Calculated properties

crystal; space group; theory; result
Y₃Rh₂Ag; No. 123; r2SCAN meta-GGA; "states at the Fermi level per eV per atom of its element (Y 4d) 0.56; states at the Fermi level per eV per atom of its element (Rh 4d) 0.45; states at the Fermi level per eV per atom of its element (Ag 4d) 0.058"
Pa₄VO₁₀; No. 166; r2SCAN meta-GGA; "states at the Fermi level per eV per atom of its element (Pa 6d) 0.19; states at the Fermi level per eV per atom of its element (Pa 5f) 1.63; states at the Fermi level per eV per atom of its element (V 3d) 1.21; states at the Fermi level per eV per atom of its element (O 2p) 0.036"